We ran r2SCAN and r2SCAN+rVV10 on hexagonal LaBr3 in P63/m and found that its total (electronic + ionic) dielectric constant is 9.3.